Computed values

[DFT-PBEsol] La3Pt2NiSn3, (10-10) film, about 13 Å thick (on the ordered crystal's own axes), with Y for the outermost La: ⟨dNN⟩ = 2.823 Å, geometric thickness (center to center of the outermost atoms) = 11.23 Å, minimum distance d_min from a substitution site to any atom in the rest of the slab = 2.850 Å
[DFT-r2SCAN] YRh3Cu2 [P6/mmm], Hf substituting for Y, 1 in 6 (remark: doubtful: the cell's symmetry or starting geometry may have kept it from a lower structure): lattice parameter a = 5.196 Å, c lattice constant = 4.024 Å, average distance from the dopant site to its 18 nearest neighbors = 3.149 Å, atomic volume change ΔΩ/Ω0 = -0.826 %